formula  system  functional  result
tin–bismuth neutral-atom pair in isolation  lowest electronic state found, positive if the Bi end is positive  scalar-relativistic r2SCAN  μ(R = 1.5 Å) 0.12 D; μ(R = 1.6 Å) 0.02 D; μ(R = 1.8 Å) -0.16 D; μ(R = 2 Å) -0.34 D; μ(R = 2.2 Å) -0.52 D; μ(R = 2.4 Å) -0.71 D
gaseous FeCp(NH2)  name: amido(cyclopentadienyl)iron  ωB97M-V without VV10//ωB97X-D3(BJ)  dipole moment 0.18 D